HSE06 on r2SCAN geometries gives c-Ge (Fd-3m) at a substitutional Te doping level of 6.8×10²⁰ cm⁻³ (atomic fraction 1.56%) (periodic arrangement of neutral dopant atoms, undoped bulk r2SCAN cell dimensions, without spin-orbit coupling, E_CBM evaluated at L) (remark: not checked against measurements) a height of the zone-center valley above the bottom of the conduction band in the pure host of -0.042 eV, a conduction valley shift (E_Γ − E_c)_doped − (E_Γ − E_c)_undoped of 0.053 eV, an energy of the Δ valley (0.81 of the way from Γ to X) above the conduction band minimum in the undoped host of 0.322 eV and a Δ(E_valley − E_c), doped minus undoped, for the CB valley at 0.81 of Γ→X of -0.071 eV.